At the r2SCAN+SOC level, tetragonal AgIn2Ni3Zr2 (P-4m2, #115) shows a density of states within about 0.2 eV of the Fermi level of 0.634 states/eV per atom. At the HSE06 level, monoclinic IrRhSi2 (P2_1/m, #11) ((010)-plane biaxial strain: +1%) (remark: doubtful: the average over energy may be far from the value at the Fermi level itself, and can even change the other way) shows a density of states within about 0.2 eV of the Fermi level of 0.098 states/eV per atom.